First-principles data

We ran r²SCAN+rVV10 on CuZn16Sn15Sb16As16 [P1] and found that its net moment is 0.00 μB/atom.
When CaTi2O5 [Pmmn] is calculated with DFT (PBEsol), the net moment is 0.00 μB/atom.